{"formula": "OH-terminated α-cristobalite SiO2(101) with 4.9 single Si-OH groups per nm²", "case": "band of the wag of SiH2 bonded to N and O (mixed with the C-C stretch of CH3 bonded to C; one mode per cell) at the reacting site after the step O-SiMe3* + SiH2(NEt2)2 → O-SiH2(NEt2)* + SiMe3(NEt2) (earlier: SiMe3(NMe2) binds at O-H and loses NMe2 as HNMe2), cell area 1.6 nm²", "xc": "r2SCAN+rVV10", "remark": "the product may have lower forms", "relative contribution of the named vibration to the band [%]": 37}